compound  space group  case  theory  remark  top zone-centre optical mode [cm⁻¹]
Si3C5  P-43m  -1.5% biaxial strain in the (001) plane  WC  without LO-TO splitting  917
1H-AlCaSi  -  (0001) plane strained biaxially by +1%  MACE-MPA-0 (machine-learned potential)  without LO-TO splitting  411
Ga4InP3As2  Cm  -  PET-OMAD-S (machine-learned potential)  without LO-TO splitting  360
Heusler Zn₂CuAu  Fm3̄m  -  r2SCAN meta-GGA  without LO-TO splitting  167
Ca₂AsBr  P6̄m2  -  GGA-PBEsol  without LO-TO splitting  212
Pb₂MgS₂Se  P3m1  -  SevenNet-l3i5 (machine-learned potential)  without LO-TO splitting  313
BiAg₂SbS₄  C2/m  -  PET-OMat-S+D3(BJ) (machine-learned potential)  without LO-TO splitting  257
Ge3SSe2  P-3m1  -  GGA-PBE  without LO-TO splitting  219